With B3LYP, we obtain for In incorporated on the Mg sublattice in ordered Mg0.75Zn0.25O (No. 221) (1-in-12 replacement) (remark: doubtful: the moment doesn't fit the electron count, so bands are partly filled on this k-mesh) a calculated widest gap in the density of states around E_F of 3.071 eV, a calculated energy separation between the highest filled and lowest empty states of 0.000 eV, a net spin magnetisation per cell of 0.750 Bohr magnetons and a maximum local spin moment of 0.090 Bohr magnetons.